Simulation summary

| formula | symmetry | functional | mean atomic volume [Å³/atom] |
|---|---|---|---|
| hexagonal AlInPt<sub>2</sub>Mg<sub>4</sub> | P-6m2, No. 187 | r2SCAN | 18.7 |